Crystal	Space group	System	Theory	Remark	Result
thallium copper hafnium sulfide (TlCuHfS3)	Cmcm, No. 63	bromine replacing sulfur (3-fold site), 1 in 18	DFT-HSE06	doubtful	calculated largest energy gap near the Fermi level 1.440 eV; total magnetization of the cell 1 μB; largest atomic spin magnetic moment 0.126 μB
(10-10)-oriented intermetallic Y3Pd2Sn3 surface	P-62m, No. 189	19.6 Å film	DFT (LDA)	doubtful	density of states N(E) averaged over approximately EF ± 0.2 eV 0.621 states/eV per atom
cesium calcium iodide (Cs2CaI4)	I4/mmm, No. 139	(100) surface, 12.1 Å film	DFT-r2SCAN	-	electron affinity χ 1.42 eV
tetragonal GeP	I4mm	neutral Ge vacancy, 32-atom cell	optB88-vdW	-	density of states N(E) averaged over approximately EF ± 0.4 eV 0.268 states/eV per atom
intermetallic Rh2Ni	Pmmn, No. 59	-	DFT-PBEsol	-	incompressibility 266 GPa
intermetallic ScTaRuFe	F-43m, No. 216	-	DFT-r2SCAN	-	a-axis lattice constant 6.234 angstrom
Nb2Ni2GeSi	P4mm, No. 99	molybdenum replacing niobium (next to 4 Ge, 4 Nb, 4 Ni and 1 Si), 1 in 8	optB88-vdW	-	density of states N(E) averaged over approximately EF ± 0.4 eV 0.699 states/eV per atom
scheelite-type lutetium orthovanadate	I41/a, No. 88	potassium replacing lutetium, 1 in 8	DFT-PBEsol	-	substitutional energy 9.32 eV
intermetallic Zr2Pt2GaAl	P-6m2, No. 187	mercury replacing gallium, 1 in 6	HSE12	-	density of states N(E) averaged over approximately EF ± 0.4 eV 0.488 states/eV per atom
(110)-oriented intermetallic FeNi5 surface	P4/mmm, No. 123	6.9 Å film	SOGGA	-	net magnetic moment μ 0.99 Bohr magnetons per atom
intermetallic Mg3YSc3	P63/m, No. 176	-	DFT-PBEsol	-	single-crystal elastic constant C33 94.79 GPa; single-crystal elastic constant C44 16.11 GPa; Poisson's ratio (Voigt–Reuss–Hill average) 0.355; longitudinal wave speed cL in a polycrystal 4.776 km s⁻¹; polycrystalline shear wave velocity 2.262 km s⁻¹; Debye temperature from elastic constants 261.7 K
intermetallic Ti3W4	Fmm2, No. 42	-	DFT-HSE06	-	calculated band gap 0.00 eV
HfSnS2Te2	P-3m1	-	r2SCAN+D3(BJ)	-	a-axis lattice constant 3.801 angstrom; c-axis lattice parameter 12.66 angstrom
In2AlAsSb2	P3m1, No. 156	neutral aluminum antisite on the antimony site (site 2 of 4), 36-atom cell, from the pure elements	DFT-PBEsol	-	E_f 1.51 eV
intermetallic Nb3MoCo8	P3m1, No. 156	neutral nitrogen interstitial, 36-atom cell	DFT-r2SCAN	-	density of states N(E) averaged over approximately EF ± 0.4 eV 1.064 states/eV per atom; degree of spin polarisation around EF -23.33 %; total magnetization of the cell 42.19 μB; largest atomic spin magnetic moment 1.858 μB
titanium iridium oxide (TiIrO4)	I41md, No. 109	-	DFT (LDA)	doubtful: it includes the strain energy of another functional's geometry	formation energy -2.22 eV per atom
intermetallic YbHg2	-	(11-20) film, about 10 Å thick	DFT-r2SCAN	doubtful	density of states N(E) averaged over approximately EF ± 0.2 eV 0.710 states/eV per atom
ditantalum silicide (Ta2Si)	I4/mcm, No. 140	-	r2SCAN+SOC	-	density of states N(E) averaged over approximately EF ± 0.2 eV 0.403 states/eV per atom
(110)-oriented intermetallic Ir3Pt surface	P4/mmm, No. 123	3.8 Å film	DFT-HSE06	-	density of states N(E) averaged over approximately EF ± 0.2 eV 1.180 states/eV per atom
scandium selenide (ScSe2)	C2/m, No. 12	(001) surface, 15.7 Å film	DFT (LDA)	doubtful: it includes the strain energy of another functional's geometry	surface energy 0.51 J m-2
Pt5Sn	Cmmm	-	DFT-PBEsol	-	incompressibility 248 GPa
Ni5Cu2Ga	I4/mmm	neutral Ga vacancy, 32-atom cell	DFT-r2SCAN	-	density of states N(E) averaged over approximately EF ± 0.4 eV 0.821 states/eV per atom; degree of spin polarisation around EF -48.46 %; total magnetization of the cell 7.869 μB; largest atomic spin magnetic moment 0.597 μB
Cs4IrRhBr10	I4/mmm	-	DFT-r2SCAN	-	net magnetic moment μ 0.03 Bohr magnetons per atom
Fe4Pt2Pd2Ni	C2/m	(100) surface, 10.7 Å film	DFT-PBEsol	-	surface energy 2.24 J m-2